DFT results

Within PBE0-D3(BJ)//ωB97X-D3(BJ), the gas-phase dissociative ionization e⁻ + ZnEt(SMe) → ZnEt⁺ + SMe + 2 e⁻ (remark: not checked against measurements) is found to have a thermochemical threshold Eth(0 K) of 10.23 eV.

the gas-phase EI fragmentation pathway CF2 + e⁻ → CF + F⁺ + 2e⁻ was studied in ωB97M-V//ωB97X-D3(BJ), where its thermochemical threshold Eth(0 K) equals 22.80 eV.

the gas-phase EI fragmentation pathway NiPr2 + e⁻ → (CH3)2CHNC(CH3)2 + H⁺ + 2e⁻ (parent molecule: diisopropylaminyl radical) was studied in PBE0-D3(BJ)//ωB97X-D3(BJ) (remark: not checked against measurements), where its thermochemical threshold Eth(0 K) equals 14.90 eV.

the gas-phase dissociative ionization e⁻ + RhHCl2 → RhHCl⁺ (rearranged) + Cl + 2 e⁻ was studied in r2SCAN-D4//ωB97X-D3(BJ) (remark: not checked against measurements; a ground state's spin is unsure), where its thermochemical threshold Eth(0 K) equals 11.70 eV.

the gas-phase dissociative electron attachment e⁻ + Ta(tBu)F4 → TaF4 + tBu⁻ was studied in r2SCAN-D4//ωB97X-D3(BJ) (remark: not checked against measurements), where its thermochemical threshold Eth(0 K) equals 2.70 eV.

Within r2SCAN-D4//ωB97X-D3(BJ), the gas-phase dissociative ionization e⁻ + RhCp(C2H4)2 → Rh(C2H4)2 + Cp⁺ + 2 e⁻ (remark: not checked against measurements) is found to have a thermochemical threshold Eth(0 K) of 11.64 eV.

Within PBE0-D3(BJ)//ωB97X-D3(BJ), the gas-phase ion-pair formation e⁻ + Hf(OMe)3 → Hf(OMe)2⁺ + OCH3⁻ + e⁻ (remark: not checked against measurements) is found to have a thermochemical threshold Eth(0 K) of 9.48 eV.

the gas-phase dissociative ionization e⁻ + TaF5(OMe2) → TaF5 + Me2O⁺ + 2 e⁻ was studied in r2SCAN-D4//ωB97X-D3(BJ) (remark: not checked against measurements), where its thermochemical threshold Eth(0 K) equals 10.54 eV.